{"formula": "Fe4CoPdNi2", "sg": "Amm2", "case": "+4.5% biaxial strain in the (001) plane, other dimensions held", "xc": "PBEsol", "calculated bandgap energy [eV]": 0.0}
{"formula": "intermetallic YPtAl", "sg": "P-62m", "xc": "PBEsol", "cell volume per atom [Å³/atom]": 19}
{"formula": "intermetallic NiRu", "sg": "P4/mmm", "case": "on the lattice of NiFe", "xc": "PBE", "average nearest-neighbor distance ⟨d_NN⟩ [Å]": 2.510, "mean distance d_avg of the 12 nearest atoms from the Ru site [Å]": 2.518}
{"formula": "barium calcium hafnium oxide (BaCaHf2O6)", "sg": "I-42m", "xc": "r2SCAN+rVV10", "remark": "doubtful", "harmonic mean of the directional hole effective masses [m_0]": 1.347}